Simulation summary

At the HSE06@PBE level, a sheet of SnGeBr2I2 (P2/m) (2 layers) shows an electron affinity of 3.97 eV.
According to PET-MAD-S 1.6 (machine-learned potential), the (001) surface of scheelite-type yttrium orthovanadate (5.7 Å thick) has a γ_surf of 0.81 J/m2.
According to DFT-PBEsol, Sr incorporated on the La sublattice (Sr_La) in TaLaMg2O6 (#148) (substituted fraction x = 1/4) has a lattice parameter along the a axis of 5.572 angstrom, a c-axis lattice parameter of 14.29 angstrom, an average nearest-neighbor distance at the 6-coordinate dopant site of 2.458 angstrom and a relative change in volume per atom of 0.291 %.
According to SCAN, ordered Ba0.5Ca0.5ZrO3 (#225) has a theoretical energy gap of 3.84 eV.
According to r2SCAN+rVV10, a sheet of GeTiO3 (R-3) (1 layer) has a cleavage energy of 0.25 J/m2.
According to PET-OMat-S (machine-learned potential), HfTiSi2Ge2 (P2) has a bulk elastic modulus of 121 GPa.
At the DFT-PBE level, the (110) surface of CuNiO4 (#74) (6.0 Å thick) (remark: doubtful: it includes the strain energy of another functional's geometry) shows a γ_surf of 0.81 J/m2.
At the SevenNet-l3i5 (machine-learned potential) level, the (101) surface of In2Ni (#140) (8.4 Å thick) shows a γ_surf of 0.55 J/m2.
At the HSE06@PBE level, the (110) surface of KCsTe3 (#36) (20.8 Å thick) shows an electron affinity of 3.67 eV.
At the DFT-HSE06 level, Cu incorporated on the Mg sublattice (Cu_Mg) (site 2 of 3) in ZnMg5O6 (#12) (with 20% copper) (remark: doubtful) shows a theoretical width of the largest electronic gap close to EF of 2.572 eV.
According to DFT-PBEsol, O substituting for N in Zr3CN (R3c) (1 in 6) has a mean density of states in a window of roughly ±0.4 eV centred on EF of 0.586 states/eV per atom.
At the DFT-PBEsol level, a neutral Zn vacancy (V_Zn) (site 3 of 6) in Zn6SSe5 (#156) (48-site supercell) (remark: doubtful) shows a total spin moment ms of the cell of 0.161 μB and a maximum spin magnetic moment on a single atom of 0.021 μB.